Simulation summary

compound & symmetry & method & maximum local moment m_max [Bohr magnetons] & μ_0M_s [T] & energy gain of the FM state over the most stable alternative spin configuration [meV per magnetic atom] & experiment \\
\hline
MnO & I-4m2 & r2SCAN+U & 3.99 & 0.00 & -178.1 & MnO (Fm-3m): ordered moment = 4.79 μB (for Mn) \\